Calculated properties

Calculations on hexagonal CuLaSi (space group P6$_3$/mmc) with DFT (r2SCAN) yield a plasma frequency ω$_p$ of 2.4 eV, a ⟨v_F²⟩^(1/2) of 0.40 ×10⁶ m/s, a logarithmic average phonon frequency ω$_{log}$ of 14 meV, a root-mean-square phonon energy ħω_2 weighted by electron–phonon coupling of 19 meV, a λ⟨(ħω)²⟩ of 85 meV² and a phonon energy ħω where cumulative λ(ω) reaches λ/2 of 15 meV.
Calculations on orthorhombic CaSnO$_3$ (calcium tin oxide) (space group Cmcm) (at 600 K) with DFT (r2SCAN) yield a median heat-carrier speed in the least thermally conductive direction of 2.5 km/s and a median phonon lifetime (heat-carrying modes, minimum-κ direction) of 4.3 ps.